* hexagonal Mg-Pt-Pd-Ga compound Mg₃Pt₂PdGa₃ (101̄0) surface (P6̄2m, hexagonal), slab thickness = 6.0 Å: HSE (remark: doubtful) N(E) within ~0.2 eV of E_F 0.484 states/eV per atom
* tetragonal copper gallium silicide (Cu₇GaSi₂) (I4/mmm, tetragonal), (100)-oriented surface, slab thickness = 4.0 Å: GGA-PBEsol N(E) within ~0.2 eV of E_F 0.312 states/eV per atom
* orthorhombic Ir-Rh compound IrRh (110) surface (Pmmn, orthorhombic), slab thickness = 11.0 Å: r²SCAN N(E) within ~0.2 eV of E_F 1.216 states/eV per atom
* cubic Ru-Rh-Al compound RuRhAl₂ (110) surface (Fm3̄m, cubic), slab thickness = 4.2 Å: HSE (remark: doubtful) N(E) within ~0.2 eV of E_F 0.464 states/eV per atom